DFT results

We ran DFT-r2SCAN on Si on Hf's site next to Ta on Hf's site in HfO2 (Pca21) (in its lowest form at each charge) (remark: its two charges lie on unlike sites or axes; not checked against measurements) and found that its transition level above valence band (-1/-2) is 4.42 eV, its pressure coefficient of the transition level's height above the valence band (-1/-2) is 20 meV/GPa and its pressure coefficient of the transition level's depth below the conduction band (-1/-2) is -8 meV/GPa.